Simulation summary

1. the gas-phase oxidative addition RhCl(CO) + HBr → RhHBrCl(CO): PW6B95-D3(BJ)//ωB97X-D3(BJ) (remark: the same calculation in ωB97M-V missed its lab check on transition metals' reaction enthalpies) Δ_rH(298 K) -109.5 kJ/mol